Computed values

compound, symmetry, system, functional, result
half-Heusler LuNiSb, F-43m, +3.6% biaxial strain in the (111) plane, r2SCAN, elastic strain energy 30.04 meV per atom; mean in-plane stress σ_∥ (positive = tensile) 6.480 GPa
LaSc2AlO6, "Pmn2_1, orthorhombic", -, HSE06, calculated energy band gap 5.4 eV
ordered In0.4Ga0.6Sb, "R3m, rhombohedral", -, AM05, volume 31 A^3/atom
Y2NF2Br, "P-6m2, hexagonal", at 4.5 gigapascals, GLLB-SC, calculated min. direct gap 4.939 eV
ordered Al0.5In0.5N, "P4/mmm, tetragonal", -, PET-MAD-S 1.6 (machine-learned potential), formation energy -0.4 eV per atom
Ba2Cr2Ir4Ge3, Cmcm, -, PBE, highest spin moment of any atom 2.580 μ_B
TiWO5, "I4mm, tetragonal", at 9 gigapascals, r2SCAN+SOC, volume 16 A^3/atom
Pb2TiSnO6, "P4/mmm, tetragonal", -, MACE-MPA-0+D3(BJ) (machine-learned potential), bulk elastic modulus 170 GPa
B2 TaRu, Pm-3m, -, PBEsol, "near-Fermi-level density of states (DOS, window half-width ≈ 0.2 eV) 1.484 states/eV per atom"
1T-titanium ditelluride, -, (0001) plane strained biaxially by +2%, PBE+D3(BJ), minimum optical phonon frequency ω_min at the Γ point (imaginary modes negative) 101.2 cm-1
CaAl2HfO6, "R32, rhombohedral", at 5 gigapascals, HSE06@PBE, calculated min. direct gap 5.914 eV
Mg3CuO4, "Pm-3m, cubic", -, PBE, minimum optical phonon frequency ω_min at the Γ point (imaginary modes negative) 204.6 cm-1
YIn2GaN4, "Cm, monoclinic", -, PBE, direction-averaged hole mass m_h (harmonic mean) 1.212 m0; VRH shear modulus G 45.02 GPa; polycrystalline Young's modulus (Hill) 120.3 GPa; Voigt-Reuss-Hill Poisson ratio ν_VRH 0.336; v_L (polycrystal) 5.535 km/s
rutile-type zirconia, -, "-2.25% biaxial strain in (001), no Poisson relaxation", PBE, elastic strain energy 17.99 meV per atom; mean in-plane stress σ_∥ (positive = tensile) -10.32 GPa
Hf3Nb2Mo3N8, "Pm, monoclinic", -, PET-OMat-S (machine-learned potential), VRH shear modulus G 146.4 GPa; polycrystalline Young's modulus (Hill) 371.2 GPa; Voigt-Reuss-Hill Poisson ratio ν_VRH 0.268; v_L (polycrystal) 6.646 km/s; transverse wave speed c_T in a polycrystalline solid 3.741 km/s; Debye temperature from elastic constants 555.1 K
In3Ga5TeSe7, Cm, -, PBE+D3(BJ), direction-averaged hole mass m_h (harmonic mean) 0.159 m0